Simulation summary

PBE run on BiSbSe2Te, sheet finished: electron affinity (EA) = 4.7 eV
PBE run on (11-20)-oriented wurtzite HgSe surface, 6.5-Å-thick slab finished: electron affinity (EA) = 4.4 eV
PBE+D3(BJ) run on (11-20)-oriented ordered Sn0.25Ge0.75 surface in R3m, 6.3 Å thick hydrogen-passivated film finished: electron affinity (EA) = 3.4 eV
PBE0@PBE run on (010)-oriented ordered AlP0.25As0.75 surface in Cm, 9.9-Å-thick slab finished: electron affinity (EA) = 3.3 eV
HSE06@PBE run on alpha-quartz SiO2 in P3221, (0001) surface, 9.1 Å film finished: electron affinity (EA) = 4.1 eV [experiment: SiO2 (phase not stated): electron affinity = 0.9 eV]
revTPSS run on As2Se2S, sheet finished: electron affinity (EA) = 3.7 eV
PBEsol run on NbVO5 in Cm, (010) surface, 7.4 Å film finished: electron affinity (EA) = 5.1 eV
PBE run on (010)-oriented cryolite-type Na3ScCl6 surface, 3.6-Å-thick slab finished: electron affinity (EA) = 4.4 eV
PBE run on (101)-oriented rutile MgF2 surface in P42/mnm, 10.3-Å-thick slab finished: electron affinity (EA) = 2.4 eV
PBE run on SrS, (001) film, approximately 12 Å thick finished: electron affinity (EA) = 2.0 eV
PBEsol run on (001)-oriented diamond cubic Si surface, 9.5 Å thick hydrogen-passivated film finished: electron affinity (EA) = 3.9 eV
HSE06 run on 2H-WTe2 in P63/mmc, sheet, 2 layers finished: electron affinity (EA) = 3.5 eV
revPBE run on (010)-oriented ordered Sn0.5Ge0.5O2 surface in P21/c, 9.3-Å-thick slab finished: electron affinity (EA) = 6.5 eV
LDA run on rock-salt CsCl in Fm-3m, (001) surface, 10.4 Å film finished: electron affinity (EA) = 1.5 eV
optB86b-vdW run on scheelite SrWO4 in I41/a, (001) surface, 11.8 Å film finished: electron affinity (EA) = 3.1 eV
LDA run on 3R-MoS2 in R3m, sheet, 3-layer (remark: doubtful) finished: electron affinity (EA) = 4.5 eV [experiment: MoS2 (P63/mmc): electron affinity = 4 eV]
HSE06 run on SnSSe in Cm, sheet, 2-layer (remark: doubtful) finished: electron affinity (EA) = 5.0 eV
HSE06@PBE run on PbI2 in Cmce, sheet, 2-layer finished: electron affinity (EA) = 3.6 eV
HSE06 run on (010)-oriented TiO2 surface in Pnma, 7.5-Å-thick slab finished: electron affinity (EA) = 4.0 eV [experiment: TiO2 (phase not stated): electron affinity = 4.2 eV (approximate, solar cell photoanode)]
PBE+D3(BJ) run on MoSTe in R3m, sheet, 2-layer (remark: doubtful) finished: electron affinity (EA) = 3.3 eV
vdW-DF-cx run on Bi4InSbTe9 in Cm, sheet, 2-layer (remark: doubtful) finished: electron affinity (EA) = 4.8 eV
SCAN run on (001)-oriented Fe2SbAsS2 surface in P-1, 10.8-Å-thick slab (remark: doubtful) finished: electron affinity (EA) = 4.8 eV
HSE06@PBE run on (11-20)-oriented Cs2O surface in R-3m, 10.7-Å-thick slab finished: electron affinity (EA) = 1.4 eV [experiment: Cs2O (R-3m): electron affinity = 0.6 eV (n-type)]
r2SCAN run on (11-20)-oriented CaCuP surface in P63/mmc, 4.0-Å-thick slab finished: electron affinity (EA) = 2.8 eV